Computed values

Task: estimate the r2SCAN shifted to the HSE06 gap result for BiFeIO6 [P-31c].
Answer: refractive index in the long-wavelength limit 2.82, electronic dielectric constant 7.98, 589 nm refractive index 1.52, birefringence Δn at long wavelengths 0.466, birefringence at a wavelength of 589 nm 1.317 and photon energy hν at the 1 per micron onset of direct absorption 1.40 eV

Task: estimate the r2SCAN+U+rVV10 shifted to the HSE06 gap result for Ca2Cl8KMn [P2/m].
Answer: refractive index in the long-wavelength limit 1.76, electronic dielectric constant 3.11, 589 nm refractive index 1.89, birefringence Δn at long wavelengths 0.149, birefringence at a wavelength of 589 nm 0.306 and photon energy hν at the 1 per micron onset of direct absorption 2.19 eV